crystal & symmetry & system & method & remark & result \\
\hline
ZrSiO$_4$ & I4$_1$/amd & silicon–oxygen divacancy & HSE & the host may rearrange around v_O–v_Si(+1); v_O–v_Si can rearrange into a lower defect & transition level above valence band (+1/-2) 2.44 eV; transition level below conduction band (+1/-2) 4.01 eV \\
scandium tungsten oxide Sc$_6$WO$_{12}$ & R$\bar{3}$ & O-site N, site 18f at 0.02 0.18 0.88 & HSE & further charges may be stable & transition level above valence band (+3/-1) 1.83 eV; transition level below conduction band (+3/-1) 2.83 eV \\
ZnAlAsSe & R3m & Zn vacancy & DD-RSH-CAM & further charges may be stable & transition level above valence band (-1/-2) 1.33 eV; transition level below conduction band (-1/-2) 1.51 eV \\
fergusonite LuNbO4 & C2/c & Lu on Nb's site & HSE & further charges may be stable & transition level above valence band (0/-1) 0.71 eV; transition level below conduction band (0/-1) 4.52 eV; transition level above valence band (-1/-2) 1.21 eV; transition level below conduction band (-1/-2) 4.01 eV \\
potassium copper zirconium selenide KCuZrSe$_3$ & Cmcm & Se-site N, site 8f at 0 0.38 0.55 & r²SCAN with HSE06 band edges & - & transition level above valence band (0/-1) 0.00 eV; transition level below conduction band (0/-1) 1.01 eV \\
o'-P$_2$O$_5$ & Pnma & Cu interstitial & DD-RSH-CAM & further charges may be stable & transition level above valence band (+2/+1) 4.42 eV; transition level below conduction band (+2/+1) 5.81 eV; transition level above valence band (+1/-1) 6.98 eV; transition level below conduction band (+1/-1) 3.25 eV \\
K2GeAs2 & Ibam & As vacancy & DD-RSH-CAM & - & transition level above valence band (+2/+1) 0.22 eV; transition level below conduction band (+2/+1) 1.74 eV; transition level above valence band (+1/0) 0.88 eV; transition level below conduction band (+1/0) 1.08 eV; transition level above valence band (0/-1) 1.13 eV; transition level below conduction band (0/-1) 0.83 eV \\
Al6Ge5 & R-3c & Ge vacancy, site 18e at 0.35 0 0.25 & DD-RSH-CAM & - & transition level above valence band (0/-1) 0.29 eV; transition level below conduction band (0/-1) 0.32 eV; transition level above valence band (-1/-2) 0.36 eV; transition level below conduction band (-1/-2) 0.25 eV; transition level above valence band (-2/-3) 0.56 eV; transition level below conduction band (-2/-3) 0.06 eV \\
zinc-blende Si$_{0.5}$Ge$_{0.5}$ & - & O interstitial adjacent to a Si vacancy, an ordered alloy & HSE & v_Si–O_i(0) can rearrange into a lower defect; at or just beyond a band edge in HSE06 & transition level above valence band (+1/0) -0.09 eV; transition level below conduction band (+1/0) 1.18 eV \\
wurtzite ZnO & - & Zn-site Sn adjacent to Zn-site Al & HSE & - & transition level above valence band (+3/+1) 2.01 eV; transition level below conduction band (+3/+1) 0.52 eV \\
monoclinic HfO$_2$ & P2$_1$/c & O-site S & PBE0 & S_O(+8) may not be converged; the host may rearrange around S_O(+6); S_O(+6) may not be converged & transition level above valence band (+8/+6) 0.80 eV \\
Se2S & C2 & Se vacancy & DD-RSH-CAM & From another starting structure this defect rearranged the whole cell, so a lower form exists, its energies are upper limits, and its levels may be wrong & transition level above valence band (-1/-2) 1.63 eV; transition level below conduction band (-1/-2) 0.63 eV \\
indium fluoride InF$_3$ & R$\bar{3}$c & In-site Zr & HSE & further charges may be stable & transition level above valence band (+1/0) 6.26 eV; transition level below conduction band (+1/0) 0.19 eV \\
BN & F-43m & C on B's site next to C on B's site & PBE0 & - & transition level above valence band (+2/+1) 4.31 eV; transition level above valence band (+1/0) 4.39 eV \\
m-ZrO$_2$ & - & Zr-site La adjacent to O-site F & PBE0 & - & transition level above valence band (+1/0) 0.91 eV \\
Ag2InGaS4 & I-4 & Ag on In's site & HSE & - & transition level above valence band (0/-1) 0.53 eV; transition level below conduction band (0/-1) 1.30 eV; transition level above valence band (-1/-2) 1.08 eV; transition level below conduction band (-1/-2) 0.75 eV \\
LiVO2(TeO3) & P212121 & Mg on Li's site & HSE & - & transition level above valence band (+1/0) 2.42 eV; transition level below conduction band (+1/0) 1.60 eV \\
yttrium sulfide Y$_2$S$_3$ & Pnma & S vacancy, site 4c at 0.27 0.25 0.19 & DD-RSH-CAM & further charges may be stable & transition level above valence band (+2/+1) 1.57 eV; transition level below conduction band (+2/+1) 0.09 eV; transition level above valence band (+1/0) 1.64 eV; transition level below conduction band (+1/0) 0.02 eV \\
Ruddlesden-Popper Sr$_2$SnO$_4$ & I4/mmm & Sn-on-Sr antisite & DD-RSH-CAM & further charges may be stable & transition level above valence band (+2/0) 3.29 eV; transition level below conduction band (+2/0) 2.75 eV \\
ZnInAsTe & R3m & N on Te's site & HSE & - & transition level above valence band (0/-1) 0.04 eV; transition level below conduction band (0/-1) 0.98 eV \\
diamond cubic Si & - & Se at a substitutional site adjacent to Al at a substitutional site & r²SCAN & - & transition level above valence band (+1/0) 0.59 eV \\
CuBSeS & Cc & interstitial H & HSE & - & transition level above valence band (+1/-1) 0.68 eV; transition level below conduction band (+1/-1) 1.69 eV \\
ordered MgTe$_{0.5}$Se$_{0.5}$ & Cm & Mg-site Pm, site 2a at 0.75 0 0.21 & HSE & further charges may be stable; 4f levels left out & transition level above valence band (+1/0) 2.66 eV; transition level below conduction band (+1/0) 0.35 eV; transition level above valence band (0/-1) 2.99 eV; transition level below conduction band (0/-1) 0.02 eV \\
cesium terbium zinc selenide CsTbZnSe$_3$ & Cmcm & Se-site N, site 4c at 0 0.95 0.25 & HSE & further charges may be stable; 4f levels left out & transition level above valence band (0/-1) 0.32 eV; transition level below conduction band (0/-1) 2.66 eV \\
Ag$_2$CdSiSe$_3$S & Cm & S vacancy & HSE & - & transition level above valence band (+2/0) 0.24 eV; transition level below conduction band (+2/0) 1.27 eV; transition level above valence band (0/-1) 1.34 eV; transition level below conduction band (0/-1) 0.17 eV \\
AgCu$_2$PSe$_4$ & I$\bar{4}$2m & Ag interstitial & r²SCAN with HSE06 band edges & further charges may be stable & transition level above valence band (+1/-1) 1.22 eV; transition level below conduction band (+1/-1) 0.03 eV \\
LiGeSe$_2$ & P$\bar{1}$ & Se-site I, site 2i at 0.26 0.66 0.07 & HSE & further charges may be stable & transition level above valence band (+1/-1) 1.57 eV; transition level below conduction band (+1/-1) 0.49 eV \\
sodium dysprosium selenide NaDySe$_2$ & R$\bar{3}$m & Dy-site Zr & HSE & further charges may be stable; 4f levels left out & transition level above valence band (+1/0) 2.08 eV; transition level below conduction band (+1/0) 0.53 eV \\
argutite (GeO$_2$) & - & H interstitial adjacent to an O vacancy & r²SCAN & the atom fills the vacancy; at or just beyond a band edge in HSE06 & transition level above valence band (+1/-1) 3.03 eV \\
Sr2ZnBiP & P21/m & C on Bi's site & r²SCAN+rVV10 with HSE06 band edges & - & transition level above valence band (0/-1) 0.01 eV; transition level below conduction band (0/-1) 0.83 eV \\
1T-ZrS2 & P-3m1 & Nd on Zr's site & r²SCAN+rVV10 with HSE06 band edges & 4f levels left out & transition level above valence band (+3/-1) 0.26 eV; transition level below conduction band (+3/-1) 1.42 eV \\
titanite-type CaGe2O5 & C2/c & Ca vacancy & r²SCAN with HSE06 band edges & - & transition level above valence band (+2/+1) 0.18 eV; transition level below conduction band (+2/+1) 4.45 eV; transition level above valence band (-1/-2) 1.60 eV; transition level below conduction band (-1/-2) 3.03 eV \\